First-principles data

1. Ca2NbN3 (C2/c): LDA hole effective mass (harmonic mean over directions) 0.557 m0
2. ZnGa6SiN8 (P-42m, tetragonal): PBEsol (remark: doubtful) hole effective mass (harmonic mean over directions) 0.503 m0
3. In2B3N5 (I-4m2, tetragonal): LDA (remark: doubtful) hole effective mass (harmonic mean over directions) 0.457 m0
4. AuAlSiSe4 (I-4, tetragonal): r2SCAN hole effective mass (harmonic mean over directions) 0.995 m0